Computed values

At the r2SCAN+rVV10 level, TaCl₅(ads) on clean Cu(100) (coverage 0.99 per nm², intact) shows a shortest bond from adsorbate Ta to surface Cu of 2.82 Å, a shortest bond from adsorbate Cl to surface Cu of 2.33 Å and a largest change in Ta-Cl bond length on adsorption of 0.151 Å.